First-principles data

## YSc4AlN6 in P3m1, neutral Y vacancy, 48-atom cell, from the pure elements
DFT-HSE06 results
remark: doubtful: it includes the strain energy of another functional's geometry
energy of formation: 9.68 eV

## TiCaN2 in Pmmn, orthorhombic, (100) face, t_film = 9.0 Å
DFT-HSE06 results
E_vac − E_VBM: 4.17 eV